r2SCAN+rVV10 run on Pbca ZnSb(010) on I-42d CuInS2(101) finished: work of separation = 0.736 J/m², shortest distance across = 2.32 Å, interface dipole = -0.746 eV
r2SCAN+rVV10 run on I4/mmm Sr2TiO4(001) on top of F-43m AlP(100) finished: work of separation = 1.70 J/m², shortest distance across = 1.77 Å, interface dipole = -3.62 eV